First-principles data

| Formula | Symmetry | System | Theory | Remark | Result |
|---|---|---|---|---|---|
| Y<sub>2</sub>SiTe | R-3m, No. 166 | temperature: 300, grain: 1 | Boltzmann equation in r2SCAN+rVV10 | without scattering by electrons; metallic, and in good metals electrons carry most of the heat; the lattice part leaves out scattering by electrons, so may be too high | direction-averaged lattice contribution to the thermal conductivity at 300 K from Boltzmann transport theory at the r2SCAN level 15.10 W/(m·K); smallest principal value of the lattice thermal conductivity tensor at 300 K from the Boltzmann transport equation with r²SCAN 14.69 W/(m·K); lattice thermal conductivity anisotropy ratio κ<sub>max</sub>/κ<sub>min</sub> at 300 K (BTE, r2SCAN) 1.08; direction-averaged κ<sub>L</sub> (r2SCAN, phonon BTE, 300 K, grain size 1 nm) 0.640 W/(m·K) |
| CuGaTeS | Cc | temperature: 300 | Boltzmann equation in r2SCAN+rVV10 | - | direction-averaged lattice contribution to the thermal conductivity at 300 K from Boltzmann transport theory at the r2SCAN level 8.84 W/(m·K); smallest principal value of the lattice thermal conductivity tensor at 300 K from the Boltzmann transport equation with r²SCAN 7.82 W/(m·K); lattice thermal conductivity anisotropy ratio κ<sub>max</sub>/κ<sub>min</sub> at 300 K (BTE, r2SCAN) 1.27; ⟨Γ/ω⟩ (phonon BTE, r2SCAN, 300 K) 1.67 %; coherence fraction κ<sub>C</sub>/(κ<sub>P</sub> + κ<sub>C</sub>) at 300 K from r2SCAN BTE calculations 0.86 % |